At the PET-OMAD-S (machine-learned potential) level, AlB2-type hafnium diboride (at 4 GPa) shows a min. optical phonon freq. at Γ (imag. as negative) of 426.8 cm-1. When unstrained MgO (rock-salt, Fm-3m) is measured, the band gap is 8.0 eV (approximate value). According to HSE06@PBE, h-MgO (space group P63/mmc) (-0.8% biaxial strain in the (11-20) plane) has a theoretical band gap of 4.92 eV.